Calculated properties

With r2SCAN, we obtain for BaSr2Ti3O9 (P-3m1) (+2.4% biaxial strain in the (0001) plane, other dimensions held) a hole conductivity effective mass (directional harmonic mean) of 1.271 m0, an E_strain of 17.90 meV atom⁻¹ and an average in-plane normal stress (+ tensile, − compressive) of 9.707 GPa.
With mBJ, we obtain for AlCd2AgSe4 (Cm) (remark: doubtful) a hole conductivity effective mass (directional harmonic mean) of 1.019 m0.
Calculations on CuBS2 (I-42d) (under biaxial strain of -1.6% in the (100) plane) with PBEsol yield a hole conductivity effective mass (directional harmonic mean) of 0.600 m0, an E_strain of 4.250 meV atom⁻¹ and an average in-plane normal stress (+ tensile, − compressive) of -2.980 GPa.
With SCAN+rVV10, we obtain for Sn2CaSrO6 (P4/mmm) (remark: doubtful) a hole conductivity effective mass (directional harmonic mean) of 1.024 m0.
With LDA, we obtain for PdO2F2 (P-1) (under biaxial strain of +0.8% in the (100) plane) a hole conductivity effective mass (directional harmonic mean) of 3.129 m0.
With rev-vdW-DF2, we obtain for YOI (R-3m) a hole conductivity effective mass (directional harmonic mean) of 0.694 m0, a Hill shear modulus of 20.83 GPa, a Young's modulus (Voigt–Reuss–Hill average) of 52.96 GPa, an elastic constant C11 of 111.7 GPa and an elastic constant C12 of 36.34 GPa.
With EV93, we obtain for Au2SiSe3 (Cmc2_1) (in the unit cell of Ag2SiSe3) a hole conductivity effective mass (directional harmonic mean) of 0.895 m0.
With LDA, we obtain for C2H10N2OS3W (P2_1/c) (remark: doubtful) a hole conductivity effective mass (directional harmonic mean) of 3.422 m0.
Calculations on Xe (Im-3m) (sheared by +2.4% between the [001] and [110] axes) with rVV10 (remark: doubtful) yield a hole conductivity effective mass (directional harmonic mean) of 1.183 m0.
Calculations on SnMg4Sr4Ge3 (Pm) with r2SCAN (remark: doubtful: the gap is so narrow that the bands may be inverted) yield a hole conductivity effective mass (directional harmonic mean) of 0.202 m0.
With mBJ, we obtain for gamma-TeO2 (P212121) a hole conductivity effective mass (directional harmonic mean) of 3.323 m0 and a median photon energy hν for optical transitions of 7.682 eV.
Calculations on AuAgSr4O6 (Cmcm) (under 20 GPa) with PBEsol yield a hole conductivity effective mass (directional harmonic mean) of 0.602 m0.
Calculations on C10H6O6 (C2/c) (under 4.5 GPa) with LDA yield a hole conductivity effective mass (directional harmonic mean) of 1.724 m0.
With PBEsol, we obtain for TlRh2Nb2Sb (I-42d) a hole conductivity effective mass (directional harmonic mean) of 0.250 m0, a Hill shear modulus of 61.83 GPa, a Young's modulus (Voigt–Reuss–Hill average) of 165.4 GPa, an elastic constant C11 of 249.0 GPa and an elastic constant C12 of 128.8 GPa.
With r2SCAN, we obtain for WNiPb2O6 (C2/m) (remark: doubtful) a hole conductivity effective mass (directional harmonic mean) of 1.038 m0.
With r2SCAN, we obtain for SnZnCdO4 (Pmma) (remark: doubtful) a hole conductivity effective mass (directional harmonic mean) of 3.095 m0.
With r2SCAN, we obtain for TaLaSn2O6 (R-3) a hole conductivity effective mass (directional harmonic mean) of 0.702 m0 and a median photon energy hν for optical transitions of 6.359 eV.
Calculations on ferroelectric orthorhombic HfO2 (ε_[001] = -0.75%, uniaxial) with HLE16 yield a hole conductivity effective mass (directional harmonic mean) of 2.100 m0.
Calculations on tetragonal pentaerythritol (C5H12O4) with MS-B86bl (remark: doubtful) yield a hole conductivity effective mass (directional harmonic mean) of 3.715 m0.
With PBEsol, we obtain for HgPbBaO2I2 (Cm) a hole conductivity effective mass (directional harmonic mean) of 0.954 m0, a Hill shear modulus of 14.86 GPa, a Young's modulus (Voigt–Reuss–Hill average) of 38.64 GPa, a Voigt-Reuss-Hill Poisson ratio ν_VRH of 0.300 and a speed of sound (longitudinal, polycrystalline) of 2.652 km s⁻¹.
Calculations on SnMg6SSe6 (R3m) with PBEsol yield a hole conductivity effective mass (directional harmonic mean) of 0.797 m0.
Calculations on C24H16F4I2N2 (P-1) (ε_[010] = -1.2%, uniaxial) with rVV10 (remark: doubtful: the cells may differ in a second way, such as a distortion that only some of them made, so their differences needn't come from the stated change) yield a hole conductivity effective mass (directional harmonic mean) of 4.315 m0 and a uniaxial normal stress (compression negative) of 0.058 GPa.
Calculations on zinc-blende BeS (+1.5% biaxial (111) strain at constant perpendicular cell length) with r2SCAN yield a hole conductivity effective mass (directional harmonic mean) of 0.494 m0, an E_strain of 4.768 meV atom⁻¹ and an average in-plane normal stress (+ tensile, − compressive) of 3.545 GPa.
Calculations on Fr2AsOF5 (I4mm) (under 3 GPa) with PBEsol (remark: doubtful) yield a hole conductivity effective mass (directional harmonic mean) of 1.806 m0.